ScAg$_4$In (F$\bar{4}$3m) / DFT-r2SCAN / states at the Fermi level 0.11 per eV per atom
SrAuAl4Ge2 (R-3m) / DFT-r2SCAN / states at the Fermi level 0.16 per eV per atom
Ag2AuZn8 (C2/m) / DFT-r2SCAN / states at the Fermi level 0.24 per eV per atom
La2PdAl3 (R-3m) / DFT-r2SCAN / states at the Fermi level 0.52 per eV per atom
MoNiPd (Imm2) / DFT-r2SCAN / states at the Fermi level 0.67 per eV per atom
LaRuZn2 (C2/c) / DFT-r2SCAN / states at the Fermi level 0.55 per eV per atom
Cu$_2$MnTe$_4$ (Imma) / DFT-r2SCAN / states at the Fermi level 0.62 per eV per atom
Y$_2$MoCoSi$_2$C (Cm) / DFT-r2SCAN / states at the Fermi level 0.62 per eV per atom
Ir$_2$Zn$_2$B (Cmcm) / DFT-r2SCAN / states at the Fermi level 0.24 per eV per atom
La$_2$ZnIn$_2$ (C2/m) / DFT-r2SCAN / states at the Fermi level 0.50 per eV per atom
BaMg$_4$Ge$_2$ (P4$_2$/mnm) / DFT-r2SCAN / states at the Fermi level 0.36 per eV per atom
Ba2Au5Ga3 (P-4m2) / DFT-r2SCAN / states at the Fermi level 0.33 per eV per atom
Sr2ZnGe3 (P63/mmc) / DFT-r2SCAN / states at the Fermi level 0.093 per eV per atom
NbS2 (R-3m) / r2SCAN+rVV10 / states at the Fermi level 0.63 per eV per atom
ScNi$_3$Zn$_2$ (P6/mmm) / DFT-r2SCAN / states at the Fermi level 0.58 per eV per atom
Ta$_2$GeB (P6$_3$/mmc) / DFT-r2SCAN / states at the Fermi level 0.43 per eV per atom
K$_3$Pu$_2$ZrS$_6$ (C2/m) / r2SCAN+rVV10 / states at the Fermi level 0.39 per eV per atom
La2Se5 (Cmcm) / r2SCAN+rVV10 / states at the Fermi level 0.16 per eV per atom
Pt$_2$CuGe (Fmmm) / DFT-r2SCAN / states at the Fermi level 0.26 per eV per atom
YCuIn (Pmma) / DFT-r2SCAN / states at the Fermi level 0.49 per eV per atom
NbAuGaAl (Pmmm) / DFT-r2SCAN / states at the Fermi level 0.22 per eV per atom
Ti$_5$Ni$_7$ (P$\bar{3}$m1) / DFT-r2SCAN / states at the Fermi level 0.80 per eV per atom
Bi$_6$AsO$_{12}$ (R$\bar{3}$) / DFT-r2SCAN / states at the Fermi level 0.48 per eV per atom
Ca$_2$Cu$_5$Al$_5$ (Pmmm) / DFT-r2SCAN / states at the Fermi level 0.36 per eV per atom
LaRh3P (I4mm) / DFT-r2SCAN / states at the Fermi level 0.50 per eV per atom
Cu$_3$Pt$_3$S$_8$ (R$\bar{3}$m) / DFT-r2SCAN / states at the Fermi level 0.21 per eV per atom
Sc$_4$Ag$_3$Al (P4/mmm) / DFT-r2SCAN / states at the Fermi level 0.66 per eV per atom
Mg2Au5Ga (Pbam) / DFT-r2SCAN / states at the Fermi level 0.25 per eV per atom
Ag12ZnAl6 (R-3) / DFT-r2SCAN / states at the Fermi level 0.24 per eV per atom
Pd$_3$InO$_6$ (Cmmm) / DFT-r2SCAN / states at the Fermi level 0.18 per eV per atom
Au$_4$ZnSn (P2/m) / DFT-r2SCAN / states at the Fermi level 0.28 per eV per atom
Ca$_5$Cu$_2$Ag (I4/mcm) / DFT-r2SCAN / states at the Fermi level 0.56 per eV per atom